According to r2SCAN, Cs2Cu3HfF12 (R-3m, #166) (remark: not the ground state) has a maximum local spin moment of 0.797 Bohr magnetons. At the LDA level, the FeSi2 (110) surface (P4/mmm, #123) (slab thickness = 5.7 Å) (remark: doubtful: it includes the strain energy of another functional's geometry) shows a surface energy σ of 2.22 J/m². According to LDA, CaMn6As4 (P-6m2, #187) (remark: not the ground state; doubtful: the result may owe much to the strain of another method's geometry) has a maximum local spin moment of 3.289 Bohr magnetons. According to PBEsol, a thin film exposing the (110) face of ScAuAgGa (approximately 9 Å thick, with Li on the outermost Ag sites) has a work function φ of 3.04 eV. At the HSE12 level, the ordered Mg0.4Cd0.6Se0.2Te0.8 (11-20) surface (R3m, #160) (slab thickness = 4.5 Å) shows a theoretical minimum vertical band gap of 3.319 eV. At the PBEsol level, the (11-20) surface of K2MgCoH6 (P-3m1) (5.7 Å film) shows a N(E) within ~0.2 eV of E_F of 0.453 states/eV per atom. At the SOGGA level, the Mg4ScSe5 (001) surface (I4/mmm, #139) (slab thickness = 13.7 Å) shows a work function φ of 3.01 eV. At the r2SCAN level, the AuAgIn (110) surface (I4mm, #107) (slab thickness = 15.2 Å) (remark: doubtful) shows a work function φ of 4.47 eV. According to PBEsol, a (11-20) film of Sr2LaTe3 (about 9 Å thick ({110} on the underlying cubic axes)) has a work function φ of 2.90 eV. According to PBEsol, a neutral vacant Fe site (VFe) (site 1 of 3) in Fe5NiB6 (Amm2, #38) (36-atom host supercell, chemical potentials taken from the elemental phases) has a defect formation energy of 1.91 eV. According to PBEsol, a neutral Pd vacancy in Ti2PdSi2 (P4/mbm) (30-atom cell, from the pure elements) has a defect formation energy of 3.22 eV. According to HSE06, the (001) surface of Sr3SiO (Pnma) (14.1 Å film) has an EA of 1.46 eV.